Computed values

BaSr$_{4}$Ca$_{4}$ (No. 139), La substituting for Sr (La$_{\mathrm{Sr}}$), substituted fraction x = 1/12 | r²SCAN+SOC (remark: doubtful: it includes the strain energy of another functional's geometry) | ΔE$_{sub}$ 0.52 eV
CaMnFeSi$_{2}$ (No. 119), (100) facet, 5.8 Å thick | DFT-HSE06 | electronic density of states near the Fermi level (within about 0.2 eV) 0.308 states/eV per atom | spin polarisation of the electronic states near the Fermi level 3.38 % | largest atomic spin magnetic moment 3.798 μ_B
FePt$_{2}$Ni (No. 123), W substituting for Ni (W$_{\mathrm{Ni}}$), substituted fraction x = 1/8 | PET-OMat-S (machine-learned potential) | ΔE$_{sub}$ 0.12 eV
NiZnAs (No. 129), neutral interstitial Ni (Ni$_{\mathrm{i}}$), 24-atom host supercell | OFR2 | electronic density of states near the Fermi level (within about 0.4 eV) 0.466 states/eV per atom
Ba2UZnO6 (Fm-3m), neutral U-on-Ba antisite, 40-atom cell, from the pure elements | DFT-PBEsol | defect formation energy 1.76 eV
WInO$_{4}$ (No. 65), (010) facet, 14.1 Å thick | BEEF-vdW (remark: doubtful: it includes the strain energy of another functional's geometry) | surface energy 0.68 J/m^2
Fe5Rh (C2/m) | MACE-MPA-0 (machine-learned potential) | cell volume per atom 12.5 A^3/atom
Ni$_{4}$GeSi (No. 99), neutral vacancy on the Si sublattice (V$_{\mathrm{Si}}$), pure-element reservoirs, 24-atom supercell | optB88-vdW (remark: doubtful: it includes the strain energy of another functional's geometry) | defect formation energy 2.70 eV
AuCuIn$_{4}$ (No. 123), (101) facet, 14.8 Å thick | EV93 | vacuum work function 3.51 eV
MoCo$_{2}$Al (No. 225), neutral Co-on-Mo antisite defect (Co$_{\mathrm{Mo}}$), pure-element reservoirs, 32-atom supercell | DFT (LDA) (remark: doubtful: it includes the strain energy of another functional's geometry) | defect formation energy 0.24 eV
distrontium copper trioxide (No. 71), C substituting for O (C$_{\mathrm{O}}$) (next to 1 Cu), substituted fraction x = 1/15 | DFT (LDA) (remark: doubtful: it includes the strain energy of another functional's geometry) | ΔE$_{sub}$ 8.47 eV
IrPdSi$_{2}$ (No. 11), (010) facet, 3.5 Å thick | DFT (LDA) | vacuum work function 4.88 eV
Zr$_{2}$TiC$_{2}$ (No. 12) | DFT-HSE06 | electronic density of states near the Fermi level (within about 0.2 eV) 0.279 states/eV per atom
Mg$_{3}$MnO$_{4}$ (No. 139) | PBEsol+DMFT (remark: not the ground state) | largest screened d-shell local moment in the paramagnetic phase 4.824 μ_B | largest instantaneous d-shell moment m$_{inst}$ 4.841 μ_B
Hf$_{5}$AlSn$_{2}$ (No. 15), neutral vacancy on the Hf sublattice (V$_{\mathrm{Hf}}$) (15-fold site), 32-atom host supercell | DFT-r2SCAN | electronic density of states near the Fermi level (within about 0.4 eV) 0.761 states/eV per atom
KGdS$_{2}$ (No. 166), (11$\bar{2}$0) facet, 6.1 Å thick | DFT-PBEsol | mean nearest-neighbour distance 2.770 Å | film thickness t from the outermost nuclear positions 4.385 Å | shortest interatomic distance d$_{min}$ 2.601 Å